Formula & Theory & Bulk modulus B (isotropic strain) [GPa] & ε(0) & Density ρ [g/cm³] \\
\hline
ZSM-22-type SiGeO4 (TON) with 6 NH linkages & the DFT code (rVV10) & 30.8 & 4.65 & 2.55 \\